DFT-PBEsol gives Ge substituting for Sb in Rb2SbF5 (Cmcm) (1 in 4) a substitution energy of 0.79 eV.

DFT-HSE06 gives S substituting for O (site 1 of 2) in Ba3MoO6 (R-3) (1 in 24) a substitution energy of 2.29 eV.

PET-OMAD-S (machine-learned potential) predicts that a Cd atom occupying a Ga lattice site (CdGa) (2-fold site) in SrNi2Ga9 (P6/mmm) (on 1 of 18 sublattice sites) (remark: doubtful: the cell's symmetry or starting geometry may have kept it from a lower structure) has a substitution energy of 0.54 eV.

r²SCAN+D4 gives a Br atom occupying a S lattice site (BrS) in ordered ZnS0.2Se0.6Te0.2 (R3m) (on 1 of 4 sublattice sites) a substitution energy of 1.79 eV.